Simulation summary

DD-r²SCAN run on InGaZnO₄ (indium gallium zinc oxide) (P2/m), Li-N pair (Li(Zn)–N(O)), cation-ordered model, O sublattice site surrounded by 2 Ga + 2 Zn at 2.03 Å on average, spin moment 2 μB at charge +2 and 1 μB at charge +1, higher-energy local minimum at charge +1 (remark: one charge is never the lowest (negative U); such values missed their lab check) finished: lattice relaxation energy in charge state +2, starting from the relaxed structure of charge state +1 = 1.56 eV, lattice relaxation energy in charge state +1, starting from the relaxed structure of charge state +2 = 1.59 eV
RPBE//r²SCAN+rVV10 run on Ta(110) surface, no adsorbates or surface termination groups, reaction Ni(CO)4 → Ni(CO)3* + CO* (dissociative adsorption), 1.23 nm² supercell (remark: r2SCAN+rVV10 missed its lab check on barriers) finished: activation barrier relative to the adsorbed state = 0.26 eV, apparent barrier referenced to separated reactants = -3.82 eV, reverse reaction barrier = 0.12 eV